Calculated properties

r2SCAN+rVV10 gives a vacuum-separated HfO2 (111) slab containing 5 cation planes and constructed from the non-centrosymmetric orthorhombic structure (space group Pca2_1) (1 by 2 cell, polar axis c, positive face takes up 3 OH⁻ and negative face an equal number of H⁺ per 90 Å² cell) (remark: not checked against measurements) a mean bond length in cation layer 1 (counted from the polarization's positive face) of 2.122 Å, a mean bond length in cation layer 2 (counted from the polarization's positive face) of 2.152 Å, a mean bond length in cation layer 3 (counted from the polarization's positive face) of 2.132 Å, a mean bond length in cation layer 4 (counted from the polarization's positive face) of 2.130 Å and a mean bond length in cation layer 5 (counted from the polarization's positive face) of 2.110 Å.

r2SCAN+rVV10 gives a slab model of the tetragonal ZrO2 (101) surface (P42/nmc, free-standing, 6 cation layers) (indices in the a, b, c = 3.6, 3.6, 5.2 Å setting, adsorbate-free) (remark: not checked against measurements) a mean bond length in cation layer 1 (counted from the surface, mean of both faces) of 2.161 Å, a mean bond length in cation layer 2 (counted from the surface, mean of both faces) of 2.162 Å and a mean bond length in cation layer 3 (counted from the surface, mean of both faces) of 2.161 Å.

r2SCAN+rVV10 gives a slab model of the tetragonal Hf0.5Zr0.5O2 (112) surface (P42/nmc, free-standing, 8 cation layers) (indexed using lattice parameters 3.6, 3.6 and 5.2 Å, Hf planes alternating with Zr planes, 1 exchange(s) of type O → 2 F per 37 Å² on each of the two surfaces) (remark: not checked against measurements; the film left that phase as it relaxed, and what it became depends on the search) a mean bond length in cation layer 1 (counted from the surface, mean of both faces) of 2.075 Å, a mean bond length in cation layer 2 (counted from the surface, mean of both faces) of 2.129 Å, a mean bond length in cation layer 3 (counted from the surface, mean of both faces) of 2.133 Å and a mean bond length in cation layer 4 (counted from the surface, mean of both faces) of 2.135 Å.